DFT results

[RPBE//rev-vdW-DF2] elementary step TiBr₄* + AlCl₃* → AlBrCl₃* + TiBr₃* on Al-terminated Al₃Ti(110) (remark: this method puts whole depositions too far uphill; the program warned about an electronic state): ΔE_rxn (species adsorbed separately) = 0.62 eV
[RPBE on rescaled r2SCAN geometries] an extra O atom in amorphous Ta2N, in one cell, at the highest saddle of the easiest endless path, with nearby atoms Ta 1.92, Ta 1.97, Ta 2.03 Å away, without zero-point energy (remark: not checked against measurements; a most stable site has a host atom moved to another place, and a lower one may have been missed; for H in metallic glasses such barriers are mostly above the measured ones; a learned potential made the glass): activation energy of the diffusion coefficient = 1.92 eV
[optB88-vdW//rev-vdW-DF2] adlayer of dmap on Ni/Si-terminated NiSi(111), 1.54 nm² cell, dmap: 1-dimethylamino-2-propoxide (remark: not checked against measurements; lies above a mixture of thinner and denser layers in rev-vdW-DF2): ⟨ΔE_f⟩ per adsorbate at 3.2 nm⁻² vs. CH₄(g), H₂O(g), NH₃(g), H₂(g) = 2.76 eV
[r2SCAN+rVV10//rev-vdW-DF2] surface-bound Al(2,4-pentanedionate)I2 on Al₃Sc (111), Al/Sc-terminated, acac: acetylacetonate (remark: the same calculation in rev-vdW-DF2 missed its lab check on binding energies): harmonic Gibbs free energy of adsorption at 10 Pa and 200 °C = -0.78 eV, harmonic Gibbs free energy of adsorption at 10 Pa and 300 °C = -0.47 eV, harmonic Gibbs free energy of adsorption at 10 Pa and 400 °C = -0.15 eV
[r2SCAN ΔSCF on r2SCAN+rVV10 geometries] clean Si-Co-Si trilayer-terminated CoSi₂(111), Zr atom (in Cl3Zr; bonded to 3 Cl, and to 4 Si and 3 Co of the surface) of reacted ZrCl4 (split into Cl3Zr (on Co and Si) and Cl (on Co and Si)), surface coverage 0.91 nm⁻² (remark: not checked against measurements; other products may be lower; less sure for a transition metal in a compound): ΔBE(Zr 3d5/2) vs. Zr bonded to 4 Cl in gas-phase ZrCl₄, after adding the work function Φ of the adsorbate-free surface = -3.82 eV, initial-state component of the Zr 3d5/2 XPS chemical shift with respect to Zr coordinated by 4 Cl in gaseous ZrCl₄, after addition of the adsorbate-free substrate's work function = -0.51 eV, final-state (FS) term of the Zr 3d5/2 CLS (ref. Zr bound to 4 Cl in ZrCl₄ gas, adsorbate-free surface WF added) = -3.31 eV
[HSE06 on r2SCAN+rVV10 geometries] polar o-phase (Pca21) Hf₀.₅Zr₀.₅O₂ (110) film with 6 layers of metal ions and vacuum on both sides, P_s along c, interleaved Hf and Zr atomic layers, nothing adsorbed (remark: not checked against measurements; the k-mesh can miss a band edge): average bulk-based EA of the two surfaces = 1.12 eV
[HSE06 on r2SCAN+rVV10 geometries] polar orthorhombic (Pca21) Hf₀.₅Zr₀.₅O₂ with Sc on 6.25% of the cation sites and compensating vacancies on 1.56% of the O sites, (111) film, -1% biaxial strain, Hf₁₅Zr₁₅Sc₂O₆₃ SQS cell, homogeneous polarization switching with polar and spacer layers interchanged (remark: not checked against measurements): switching barrier E_b = 51.2 meV per formula unit
[HSE06] orthorhombic BaRh₃Pb₆ [Cmcm, no. 63], after r2SCAN structural relaxation, unit cell with c < a < b: ρ₀λ product along a (constant mean free path approximation) = 27.5 ×10⁻¹⁶ Ω m², product of bulk resistivity and electron mean free path for current along b, with constant mean free path = 152 ×10⁻¹⁶ Ω m², ρ₀λ product along c (constant mean free path approximation) = 13.8 ×10⁻¹⁶ Ω m², resistivity × mean free path (constant MFP, based on direction-averaged conductivity) = 26.0 ×10⁻¹⁶ Ω m²
[r2SCAN] cubic copper [Fm3̄m, no. 225], stretched equally in all directions within (111), thickness unconstrained: ε_⊥ at biaxial strain ε_∥ = 0.8% = -0.6 %, ε_⊥ at biaxial strain ε_∥ = 2% = -1.4 %, ε_⊥ at biaxial strain ε_∥ = 4% = -2.9 %, ε_⊥ at biaxial strain ε_∥ = 6% = -4.4 %, ε_⊥ at biaxial strain ε_∥ = 8% = -6.0 %, ε_⊥ at biaxial strain ε_∥ = 10% = -7.6 %
[ωB97X-D3(BJ)] gaseous Ir(acac)⁻, quartet, anion of: (acetylacetonato)iridium (remark: a ground state's spin is unsure): shortest central atom–ligand distance d(Ir–O) = 2.198 Å, max. central atom-ligand distance d(Ir-O) = 2.204 Å, bond angle ∠(O–Ir–O) = 87 degrees
[r2SCAN] tetragonal yttrium dicarbide, crystal structure from r2SCAN: ρ₀λ product along a (constant mean free path approximation) = 12.6 ×10⁻¹⁶ Ω m², ρ₀λ product along c (constant mean free path approximation) = 8.12 ×10⁻¹⁶ Ω m², resistivity × mean free path (constant MFP, based on direction-averaged conductivity) = 10.6 ×10⁻¹⁶ Ω m²
[RPBE//rev-vdW-DF2] surface-bound SiHCH₃ on silicon-terminated TaSi₂(101̄2) (remark: the same calculation in rev-vdW-DF2 missed its lab check; the surface itself rearranges): formation energy taking CH₄(g), SiH₄(g) and H₂(g) as reference states = -0.09 eV